Crystal	System	Functional	Remark	Initial-state In 1s binding-energy shift (relative to its element's mean in the defect-free film) [eV]	Initial-state In 1s binding-energy shift (relative to the same atom without the defect) [eV]
amorphous InGaZnO4	In atom (with a share of the trapped electrons; neighbours O at 2.09, 2.21, 2.28 and 2.36 Å; nearest metal Zn at 2.52 Å; 2.92 Å from the defect) at interstitial H (charge -1; as a hydroxyl; nearest metals Zn at 2.6 Å, Ga at 2.7 Å, In at 2.7 Å, Zn at 2.8 Å and Ga at 2.8 Å)	DFT (r2SCAN)	not checked against measurements; a learned potential made the glass; metals trap two of the electrons, and in HSE06 such forms are almost never as stable as charge +1; without the cell's charged background, about 0.2 eV higher per unit of positive charge; with the core hole its sign may differ	0.25	-0.02
amorphous oxide with a metal composition of In:Ga:Zn = 5:1:3	In atom (bonded to 5 O; to 6 O without the defect; 2.82 Å from the defect) at an O vacancy (charge +2; the missing O was bonded to 2 In and 2 Zn; nearest metals Zn at 2.3 Å, In at 2.6 Å, Zn at 2.8 Å, In at 2.8 Å and Ga at 3.1 Å)	DFT (r2SCAN)	not checked against measurements; a learned potential made the glass; includes a lasting rearrangement of the glass; without the cell's charged background, about 0.2 eV higher per unit of positive charge; with the core hole its sign may differ	0.36	0.31
amorphous oxide with a metal composition of In:Ga:Zn = 3:1:1	In atom (with a share of the trapped electrons; neighbours O at 2.16, 2.19, 2.29 and 2.33 Å; nearest metal In at 2.81 Å; 3.61 Å from the defect) at interstitial H (charge -1; as a hydroxyl; nearest metals In at 2.5 Å, Zn at 2.7 Å, In at 2.7 Å, In at 2.8 Å and In at 3.1 Å)	DFT (r2SCAN)	not checked against measurements; a learned potential made the glass; it may ionize in a larger cell; metals trap two of the electrons, and in HSE06 such forms are almost never as stable as charge +1; includes a lasting rearrangement of the glass; without the cell's charged background, about 0.2 eV higher per unit of positive charge; with the core hole its sign may differ	0.27	0.16
amorphous In-Ga-Zn oxide (In:Ga:Zn = 4:2:3)	In atom (bonded to 6 O; 3.80 Å from the defect) at interstitial H (charge -1; as H on metal; nearest metals Zn at 1.7 Å, Zn at 1.8 Å, In at 2.4 Å, In at 3.2 Å and Ga at 3.2 Å)	DFT (r2SCAN)	not checked against measurements; a learned potential made the glass; usually not the lowest form at this charge; includes a lasting rearrangement of the glass; without the cell's charged background, about 0.2 eV higher per unit of positive charge; with the core hole its sign may differ	-0.33	-0.12
In-Ga-O in the amorphous phase (In:Ga at. ratio 3:1)	In atom (bonded to 6 O; 3.26 Å from the defect) at an O vacancy holding two H (charge +2; as one H on metal and a hydroxyl; the missing O was bonded to 2 In and 2 Ga; nearest metals Ga at 2.0 Å, In at 2.2 Å, Ga at 2.2 Å, In at 2.7 Å and Ga at 3.4 Å)	DFT (r2SCAN)	not checked against measurements; a learned potential made the glass; without the cell's charged background, about 0.2 eV higher per unit of positive charge; with the core hole its sign may differ	-0.20	0.01
In-Ga-O in the amorphous phase (In:Ga at. ratio 1:1)	In atom (bonded to 5 O; 3.63 Å from the defect) at an O vacancy holding two H (charge 0; as two H on metals; the missing O was bonded to 1 In and 2 Ga; nearest metals Ga at 1.9 Å, Ga at 2.0 Å, In at 2.2 Å, In at 3.5 Å and Ga at 3.7 Å)	DFT (r2SCAN)	not checked against measurements; a learned potential made the glass; with the core hole its sign may differ	-0.16	-0.02
amorphous In2O3	In atom (bonded to 4 O; to 5 O without the defect; 3.67 Å from the defect) at an O vacancy holding one H (charge +1; as H on metal; the missing O was bonded to 4 In; nearest metals In at 2.0 Å, In at 2.5 Å, In at 2.6 Å, In at 3.0 Å and In at 3.7 Å)	DFT (r2SCAN)	not checked against measurements; a learned potential made the glass; without the cell's charged background, about 0.2 eV higher per unit of positive charge; with the core hole its sign may differ	0.38	0.26
amorphous In-Ga-Zn oxide (In:Ga:Zn = 3:1:2)	In atom (bonded to 5 O; 3.79 Å from the defect) at an O vacancy holding one H (charge +1; as H on metal; the missing O was bonded to 1 In and 3 Zn; nearest metals Zn at 2.0 Å, In at 2.1 Å, Zn at 2.4 Å, Zn at 2.5 Å and Zn at 3.4 Å)	DFT (r2SCAN)	not checked against measurements; a learned potential made the glass; without the cell's charged background, about 0.2 eV higher per unit of positive charge; with the core hole its sign may differ	0.32	0.13